First-principles data

rev-vdW-DF2 predicts that tetragonal Co2PtAl3 (space group P4/mmm) has a formation energy of -0.72 eV/atom. r²SCAN+D3(BJ) gives monoclinic BiTaSe4 (space group C2/m) a formation energy of -0.60 eV/atom. WC predicts that tetragonal BaYPb (space group I4/mmm) (remark: doubtful: it includes the strain energy of another functional's geometry) has a formation energy of -0.57 eV/atom. HSE06+D3(BJ) gives monoclinic ZrTaSn2Se8 (space group P2/m) (remark: doubtful: it includes the strain energy of another functional's geometry) a formation energy of -0.77 eV/atom. GGA-PBEsol predicts that tetragonal Hf8Ni (space group I4/mmm) has a formation energy of 0.06 eV/atom. PET-OMat-S (machine-learned potential) gives AgLiCdSiSe4 (space group I-4) a formation energy of -0.60 eV/atom. GGA-PBEsol predicts that tetragonal Hg2CdTe3 (space group I4/mmm) has a formation energy of -0.13 eV/atom. MACE-MPA-0 (machine-learned potential) gives Ru4SiGe (space group Pmc21) a formation energy of -0.24 eV/atom. N12 gives trigonal BaSrMgH6 (space group P3m1) a formation energy of -0.28 eV/atom. r²SCAN predicts that trigonal NbMn8Co3 (space group P3m1) (remark: doubtful) has a formation energy of 0.27 eV/atom. r²SCAN predicts that tetragonal InGa2AlSb4 (space group I-4) has a formation energy of -0.23 eV/atom. HSE06+D3(BJ) predicts that NbPt3S3Se5 (space group P3m1) has a formation energy of -0.58 eV/atom. optB88-vdW gives rhombohedral Hf3Cr2C2N3 (space group R3m) (remark: doubtful: it includes the strain energy of another functional's geometry) a formation energy of -1.07 eV/atom. LDA gives rhombohedral La4MgIn3 (space group R-3m) (remark: doubtful: it includes the strain energy of another functional's geometry) a formation energy of -0.43 eV/atom. SG4 predicts that tetragonal La4AsS7 (space group P-4m2) has a formation energy of -1.77 eV/atom. PET-OMat-S (machine-learned potential) gives monoclinic CrV3P4 (space group Pm) a formation energy of -0.76 eV/atom.